DFT results

Compound; System; Theory; Remark; Initial-state In 1s binding-energy shift (relative to its element's mean in the defect-free film) [eV]; Initial-state In 1s binding-energy shift (relative to the same atom without the defect) [eV]
a-In–Ga–Zn–O with cation ratio In:Ga:Zn = 5:1:3; "In atom (neighbours O at 2.16, 2.18, 2.22, 2.23, 2.46 and 2.53 Å; H at 1.78 Å; nearest metal Zn at 2.97 Å; 1.78 Å from the defect) at interstitial H (charge -1; as H on metal; nearest metals In at 1.8 Å, In at 2.1 Å, Zn at 2.3 Å, In at 3.2 Å and In at 3.3 Å)"; r²SCAN; "not checked against measurements; a learned potential made the glass; usually not the lowest form at this charge; includes a lasting rearrangement of the glass; without the cell's charged background, about 0.2 eV higher per unit of positive charge; with the core hole its sign may differ"; -0.20; -0.19